Computed values

* tetragonal KRhZn₄ (P4/mmm): r2SCAN bulk modulus 25 GPa